First-principles data

Calculations on cubic double perovskite strontium aluminum niobate with r2SCAN, harmonic yield a lowest Γ-point optical phonon frequency (r2SCAN, negative if imaginary) of 44 cm-1, a largest vibrational wavenumber at the Brillouin-zone centre (r2SCAN, LO shift omitted) of 849 cm-1, a lowest wavenumber of the cell-doubling phonons calculated with r2SCAN (negative if imaginary) of 92 cm-1, a largest imaginary phonon frequency (r2SCAN, given as negative, 0 if none) of 0 cm-1, a maximum phonon energy ħω_max (r²SCAN) of 849 cm-1 and an average phonon frequency (r2SCAN) of 351 cm-1.